DFT results

We ran r2SCAN+U on MnP2O7 in P6_3/m (remark: the magnetic order is undecided) and found that its magnetization M is 0.30 μB/atom.
When Mn5Co3 in Cmmm is calculated with OFR2, the magnetization M is 0.17 μB/atom.